Simulation summary

Within r²SCAN+rVV10, monoclinic Sc5PTe5 [C2/m, no. 12] is found to have a n(Sc 3d) per atom summed over filled states of 1.8, an occupied Sc 3d band center relative to the Fermi level of -2.98 eV, a n(P 3p) per atom summed over filled states of 4.1, an occupied P 3p band center relative to the Fermi level of -3.48 eV, a n(Te 5s) per atom summed over filled states of 1.7 and an occupied Te 5s band center relative to the Fermi level of -11.99 eV.